DFT results

* nitratine (NaNO3) (R-3c): r2SCAN+rVV10 bulk modulus K 36 GPa; vs measured: bulk modulus 26.7 GPa
* FeCo2B (Pnma): r²SCAN bulk modulus K 233 GPa
* BaLa2ZnSe4S (I4/mcm): r2SCAN+rVV10 bulk modulus K 58 GPa
* Hf5NbC5 (C2/m): r²SCAN bulk modulus K 227 GPa
* Ca2NiRu2 (R-3m): GGA-PBEsol bulk modulus K 48 GPa
* Ti2V2Mo6ZnGe3C8 (Aem2): r²SCAN bulk modulus K 239 GPa
* Co4PdGa2Al3 (P4/mmm): r²SCAN bulk modulus K 174 GPa
* Na2HfTe3 (C2/m): r2SCAN+rVV10 bulk modulus K 32 GPa
* Ca12Te4O25 (P1): r²SCAN bulk modulus K 107 GPa
* Sr3PtZr2O9 (P21/c): r²SCAN bulk modulus K 170 GPa
* Dy5Lu3Os2Al2 (F-43m): r²SCAN bulk modulus K 72 GPa
* CdBe3Se4 (Pna21): r2SCAN+rVV10 bulk modulus K 73 GPa
* Co3NiPd2 (Pm): r²SCAN bulk modulus K 200 GPa
* Li9MoN5 (I-4): r²SCAN bulk modulus K 72 GPa
* MoTc2Be (Fm-3m): r²SCAN bulk modulus K 256 GPa
* MnGa2S4 (I-4): r²SCAN bulk modulus K 45 GPa
* TbNiIn (P-62m): r²SCAN bulk modulus K 93 GPa
* SrCu6In6 (Immm): r²SCAN bulk modulus K 85 GPa
* Mn6In2C3 (P42/m): r²SCAN bulk modulus K 116 GPa
* HfTi3C3N (P21/m): r²SCAN bulk modulus K 261 GPa
* K2SnS3 (P-1): GGA-PBEsol bulk modulus K 16 GPa
* PdPtS4 (P21/c): r2SCAN+rVV10 bulk modulus K 53 GPa
* ordered Cu2Te2.5Se0.5 (Pmmn): r²SCAN bulk modulus K 58 GPa
* Ca2GaNbO6 (P21/c): r²SCAN bulk modulus K 182 GPa
* KPt2Sn (Pmmn): r²SCAN bulk modulus K 35 GPa
* Fe5GeSi2 (Cmcm): r²SCAN bulk modulus K 163 GPa
* Nd6ThSe8 (Fm-3m): r²SCAN bulk modulus K 67 GPa
* FeIn15P16 (I-43m): r2SCAN+rVV10 bulk modulus K 71 GPa
* Hf6N2Po (C2221): r²SCAN bulk modulus K 144 GPa
* Hf12Ti35Be (Amm2): r²SCAN bulk modulus K 114 GPa
* Li6Ca2Ir6As7 (P-6): r2SCAN+rVV10 bulk modulus K 116 GPa
* Cu2Zn2Ge3I12 (C2/m): r2SCAN+rVV10 bulk modulus K 20 GPa